At the PET-OMAD-S (machine-learned potential) level, rhombohedral Si$_{5}$Ge$_{4}$Sn [R3m] (+0.8% biaxial strain in the (0001) plane) shows a strain energy of 1.343 meV atom⁻¹ and a mean biaxial stress (tension positive) of 1.188 GPa.
At the GFN1-xTB (tight binding) level, cubic Ga$_{8}$P$_{7}$As [F$\bar{4}$3m] (+2.25% biaxial strain in the (111) plane) shows a strain energy of 9.863 meV atom⁻¹ and a mean biaxial stress (tension positive) of 3.001 GPa.
According to EAM (force field), orthorhombic Al$_{4}$CuAu [Cccm] (-1.2% uniaxial strain along [100]) has a strain energy of 0.324 meV atom⁻¹ and a stress along the uniaxial loading direction (positive for tension) of -0.511 GPa.
At the PET-OMat-S (machine-learned potential) level, cubic V$_{2}$Nd$_{2}$O$_{7}$ [Fd$\bar{3}$m] (-1.5% biaxial strain in the (001) plane) shows a strain energy of 5.513 meV atom⁻¹ and a mean biaxial stress (tension positive) of -4.763 GPa.